According to DFT (LDA), a (100) slab of GeO₄Si in No. 113 (8.6 Å thick) has a VBM depth below vacuum of 8.76 eV.

According to HSE03, the (11-20) surface of PbSnSe2 in R-3m (8.7 Å film) has a VBM depth below vacuum of 4.82 eV.

At the DFT-PBE level, the (100) surface of Li3PSe4 in I-42m (8.9 Å film) shows a VBM depth below vacuum of 5.40 eV.

According to PBE+D3, a nanosheet of In₂SSe in No. 164 (3-layer slab) (remark: doubtful) has a VBM depth below vacuum of 5.85 eV.

At the DFT-PBEsol level, a (112̄0) slab of scandium gallium nitride (ScGaN₂) in No. 156 (8.4 Å thick) shows a VBM depth below vacuum of 4.39 eV.

At the PBE+D3(BJ) level, a sheet of SbBr3 in R-3 (1 layer) shows a VBM depth below vacuum of 6.68 eV.

At the DFT-PBEsol level, a (001) slab of rutile GeO₂ in No. 136 (4.3 Å thick) shows a VBM depth below vacuum of 6.88 eV.

At the r2SCAN+D3(BJ)-ATM level, a (112̄0) slab of Al₂AsGa₃P₄ in No. 160 (3.9 Å thick) shows a VBM depth below vacuum of 5.95 eV.

According to DFT-PBE, a nanosheet of molybdenum telluride (MoTe₂) has a VBM depth below vacuum of 4.78 eV.

According to DFT-PBE, a (001) slab of beta-ClCs (13.8 Å thick) has a VBM depth below vacuum of 5.78 eV. Experiment gives ClCs (Pm-3m) an ionisation energy of 7.71 eV (photoelectric threshold).

At the RPBE level, a (112̄0) slab of N₂SiZn in No. 166 (8.5 Å thick) shows a VBM depth below vacuum of 4.90 eV.

According to HSEsol, a (100) slab of Ag₂HgSiTe₄ in No. 121 (12.6 Å thick) has a VBM depth below vacuum of 5.90 eV.

At the DFT (LDA) level, a (112̄0) slab of 15R-SZn in No. 160 (3.8 Å thick) shows a VBM depth below vacuum of 6.26 eV. When SZn (phase not stated) is measured, the ionisation energy is 7.5 eV.

According to DFT-PBEsol, a nanosheet of platinum selenide (PtSe₂) has a VBM depth below vacuum of 5.73 eV.

At the DFT-r2SCAN level, the (110) surface of chalcopyrite AgGaSe2 in I-42d (6.3 Å film) shows a VBM depth below vacuum of 5.94 eV.

At the revPBE level, a (112̄0) slab of magnesium scandium aluminum oxide (MgScAlO₄) in No. 160 (6.5 Å thick) shows a VBM depth below vacuum of 5.57 eV.

According to WC, a nanosheet of SSe₅Sn₃ (remark: doubtful) has a VBM depth below vacuum of 5.83 eV.

According to PBE+D3(BJ), a nanosheet of MoSe₃TeW in No. 31 (2-layer slab) (remark: doubtful) has a VBM depth below vacuum of 5.25 eV.

According to DFT (LDA), a (100) slab of zirconium oxide (ZrO₂) in No. 29 (7.8 Å thick) has a VBM depth below vacuum of 7.66 eV.

According to DFT-PBEsol, a (112̄0) slab of Al₂NP in No. 156 (6.9 Å thick) has a VBM depth below vacuum of 5.30 eV.

At the revPBE+D3(BJ) level, Si substituting for B in a sheet of BN (25% Si) (remark: doubtful) shows a VBM depth below vacuum of 4.50 eV.

At the DFT-r2SCAN level, a (112̄0) thin film of cesium potassium bromide (CsKBr₂) (film thickness ~7 Å) shows a VBM depth below vacuum of 5.68 eV.

At the DFT-PBE level, a (112̄0) slab of scandium aluminum oxide (ScAlO₃) in No. 161 (7.6 Å thick) shows a VBM depth below vacuum of 6.68 eV.

According to PBE+D3(BJ), a (110) slab of lithium silver telluride (LiAgTe) in No. 216 (4.6 Å thick) has a VBM depth below vacuum of 4.42 eV.